{"compound": "Hf5RhSb2(100) slab", "space_group": "I4/mcm", "system": "10.9 Å slab", "method": "r2SCAN+D3(BJ)", "work function [eV]": 4.18}
{"compound": "GeSi13", "space_group": "R3", "system": "aluminum substitutional on silicon (site 2 of 5), 1 in every 39 substituted", "method": "LDA", "theoretical widest gap near the Fermi level [eV]": 0.452, "theoretical gap between filled and empty levels [eV]": 0.000}
{"compound": "Sb4Se3Te3", "space_group": "Cm", "method": "LDA", "remark": "doubtful: it includes the strain energy of another functional's geometry", "energy of formation [eV per atom]": -0.18}
{"compound": "TiRh3In2", "space_group": "P4/mmm", "system": "hafnium substitutional on titanium, 1 in every 4 substituted", "method": "SCAN+rVV10", "remark": "doubtful: it includes the strain energy of another functional's geometry", "substitution energy [eV]": -0.12}
{"compound": "BaHAt", "space_group": "P4/nmm", "method": "PET-MAD-S 1.6 (machine-learned potential)", "shear modulus (Hill average) [GPa]": 12.23, "Young's modulus (Hill average) [GPa]": 30.45, "elastic constant C11 [GPa]": 40.90, "elastic constant C12 [GPa]": 12.86, "elastic constant C13 [GPa]": 14.68, "elastic constant C33 [GPa]": 21.13}
{"compound": "CuMnBiSe3(010) slab", "space_group": "P21/m", "system": "5.9 Å slab", "method": "r2SCAN", "remark": "not the ground state; doubtful: the gap is so narrow that the bands may be crossed or inverted", "theoretical band gap [eV]": 0.09}
{"compound": "RhPd4Zn5(101) slab", "space_group": "P4/mmm", "system": "5.9 Å slab", "method": "HSE06", "remark": "doubtful: it includes the strain energy of another functional's geometry", "surface energy [J/m²]": 1.71}
{"compound": "Sc3TiIr4(110) slab", "space_group": "P4/mmm", "system": "4.4 Å slab", "method": "r2SCAN", "density of states within about 0.2 eV of the Fermi level [states/eV per atom]": 0.564}
{"compound": "HfTaVC2(11-20) slab", "space_group": "R3m", "system": "7.8 Å slab", "method": "HSE06", "work function [eV]": 3.19}
{"compound": "GeBi2Te4", "space_group": "R-3m", "system": "phosphorus substitutional on bismuth, 1 in every 8 substituted", "method": "HSE06", "theoretical widest gap near the Fermi level [eV]": 0.864, "theoretical gap between filled and empty levels [eV]": 0.864, "experimental value": "undoped GeBi2Te4 (trigonal, R-3m): band gap = 0.19 eV"}
{"compound": "PuNTe", "space_group": "P4/nmm", "system": "Sb substituting for Te, 25% Sb", "method": "HSE06+D3(BJ)", "net spin moment of the cell [μB]": 16.69, "largest spin moment on one atom [μB]": 3.983}
{"compound": "Sc3Cu", "space_group": "Immm", "method": "PBEsol", "energy of formation [eV per atom]": -0.09}